DFT results

Compound	Space group	Case	Method	Remark	Log10 of the solubility in Ar atoms per host atom (100 °C)	Log10 of the solubility in Ar atoms per host atom (400 °C)	Log10 of the solubility in Ar atoms per host atom (800 °C)
ScAl3	Pm-3m	interstitial argon (Ar_i), Ar takes a site of Al and pushes that atom out, under 1 bar of Ar, if no compound forms	PBEsol on rescaled r2SCAN geometries	not checked against measurements; the small cell strains the interstitial, raising its energy	-111.9	-64.7	-42.7
Cu	Fm-3m	Ar trapped at a vacancy, vacancies in equilibrium, under 1 bar of Ar, if no compound forms	r2SCAN	not checked against measurements	-88.0	-51.6	-34.7
AlRu	Pm-3m	interstitial argon (Ar_i), under 1 bar of Ar, if no compound forms	RPBE on rescaled r2SCAN geometries	not checked against measurements; the small cell strains the interstitial, raising its energy	-163.5	-93.4	-60.9